Simulation summary

Task: estimate the r2SCAN meta-GGA result for Dy2O2(SO4) (C2/c, #15).
Answer: crystallographic density Dx 7.16 g/cm3 and energy relative to the most stable decomposition products -65 meV atom⁻¹

Q: What does PBEsol with the coupling to phonons give for Zr2MoAu (P4/mmm, #123)?
A: The γ is 11.68 mJ/(mol K²).

Q: What does PBEsol, at 300 K with vibrations give for LaNiPH2 (P63/mmc, #194)?
A: The atomic volume at 300 K with phonon contributions (PBEsol) is 12.00 Å^3/atom.

Q: What does r²SCAN+D4 give for W2Se3S (P-6m2, #187)?
A: The m*_DOS,e is 2.78 m_e, the minimum energy separation to the next conduction band for states near the CBM is 0.00 eV, the lightest principal electron mass is 0.56 m_e, the heaviest principal electron mass is 20.09 m_e, the vertical energy gap from the conduction band edge to the next band up is 0.39 eV and the m*_DOS,h is 1.30 m_e.

Task: estimate the PBEsol, for one domain at 0 K result for Na2HPO4 (Pmn21, #31).
Answer: abs(d33) 10.3 pC/N

Task: estimate the r2SCAN meta-GGA result for Ag2HgI4 (I-4, #82).
Answer: net magnetization 0.00 μB/atom

Q: What does r2SCAN meta-GGA give for Cu3In7Sn2S16 (Pmm2)?
A: The net magnetization is 0.00 μB/atom.

Q: What does r²SCAN+rVV10 give for LiScS2 (R-3m)?
A: The crystallographic density Dx is 2.72 g/cm3, the energy relative to the most stable decomposition products is -90 meV atom⁻¹ and the atomisation energy per atom is 5.04 eV/atom.

Q: What does HSE06 hybrid DFT give for YGaTe2 (R-3m)?
A: The calculated Eg^dir is 1.32 eV.

Task: estimate the r2SCAN meta-GGA result for RaPt (P63/mmc, #194).
Answer: formation energy per atom -0.76 eV/atom

Q: What does HSE06 hybrid DFT give for GeTe (Pnma)?
A: The calculated bandgap energy is 0.54 eV.
Experiment gives GeTe (amorphous) an optical gap of 0.7 eV (298 K, Tauc gap).

Q: What does HSE06 hybrid DFT give for Li2CuAlAs2 (P-4m2, #115)?
A: The calculated Eg^dir is 1.40 eV.

Task: estimate the r²SCAN+rVV10 result for Li4PtH4 (I4/m, #87).
Answer: minimum plasma energy over polarizations 4.98 eV, solar absorptivity of a planar surface 39 %, −Re(ε)/Im(ε) at a wavelength of 633 nm 1.88, spectral reflectance at 633 nm 60 %, visible light transmission (VLT) at 10 nm film thickness 82 % and polarised reflectance contrast ΔR at 633 nm 32 points

Q: What does r2SCAN meta-GGA give for CrB-type ZrCu?
A: The net magnetization is 0.00 μB/atom.

Q: What does r2SCAN meta-GGA give for La4Bi3Te (Pm-3m, #221)?
A: The formation energy per atom is -1.47 eV/atom.

Q: What does r²SCAN+rVV10 give for CsTlTe2 (I-4m2, #119)?
A: The crystallographic density Dx is 6.04 g/cm3, the energy relative to the most stable decomposition products is 59 meV atom⁻¹ and the atomisation energy per atom is 2.68 eV/atom.